{"formula": "near-interface indium dangling bond (backed by two arsenic atoms and one oxygen atom) in a stack of HfO2 on indium-terminated InAs(001)", "case": "0.2 Å into the InAs from interface 1, the upper cation-terminated (001) face of InAs against HfO2, Fermi level at the VBM of InAs, against H2 molecules", "xc": "HISS", "remark": "one site in one model; not checked against measurements", "formation energy of the charge state +1 defect from the hydrogen-passivated site [eV]": -0.76, "formation energy of the charge state 0 defect from the hydrogen-passivated site [eV]": 0.44, "formation energy of the charge state -1 defect from the hydrogen-passivated site [eV]": 1.66}